DFT results

Calculations on Ti2SiC (space group P63/mmc) with r2SCAN, harmonic yield a lowest zone-centre optical mode frequency calculated with r2SCAN (negative if imaginary) of 121 1/cm, an ω_max(Γ) (r2SCAN, no LO-TO splitting) of 632 1/cm, a DFT (r2SCAN) frequency of the lowest-lying period-doubling lattice mode (imaginary taken as negative) of 74 1/cm, a max. imag. phonon freq. (r2SCAN, listed as negative, 0 if none) of 0 1/cm, a r²SCAN maximum phonon frequency ω_max of 684 1/cm and an average phonon frequency (r2SCAN) of 356 1/cm.
With r2SCAN meta-GGA, we obtain for tetragonal NiGe (space group P4/nmm) a magnetic moment per atom of 0.00 Bohr magnetons per atom.
With r2SCAN meta-GGA, we obtain for the (112) surface of Nd3Ru2B2N3 (space group I4/mmm) a work function φ of 3.06 eV.
Calculations on orthorhombic Ba2Nd2Fe4O11 (space group Cmmm) with HSE06 hybrid DFT (remark: 4f levels left out) yield a calculated direct band gap of 3.69 eV.
Calculations on the (100) surface of orthorhombic LiAlSe2 (space group Pna21) with r2SCAN meta-GGA yield an E_surf of 0.53 J m⁻².
With r2SCAN meta-GGA, we obtain for YW15Rh48 (space group Fmm2) a volumetric mass density of 14.27 g cm⁻³, an energy above the lowest-energy combination of other phases of 3 meV atom⁻¹, a cohesive energy (E_coh) of 6.31 eV atom⁻¹ and a total density of states (TDOS) at EF of 0.72 per eV per atom.
With r2SCAN meta-GGA, we obtain for triclinic MnFe4Al (space group P-1) a mean atomic volume of 12.4 Å^3/atom.
Calculations on orthorhombic TlTaSe3 (space group Pnma) with r2SCAN+rVV10 yield a volumetric mass density of 8.05 g cm⁻³, an energy above the lowest-energy combination of other phases of -12 meV atom⁻¹ and a cohesive energy (E_coh) of 4.52 eV atom⁻¹.
Calculations on the (11-23) surface of hexagonal SrLaAl (space group P63/mmc) with r2SCAN meta-GGA yield a work function φ of 2.70 eV.
With DFT (PBEsol), we obtain for the (10-11) surface of rhombohedral Ba2Pb(AsO4)2 (space group R-3m) an E_surf of 0.40 J m⁻².
Calculations on the (11-20) surface of trigonal SrCu2GeS4 (space group P3221) with r2SCAN+rVV10 (remark: may be polar) yield an E_surf of 0.78 J m⁻².
With r2SCAN meta-GGA, we obtain for cubic La3Ni6Al2 (space group Im-3m) a bulk modulus K of 83 GPa.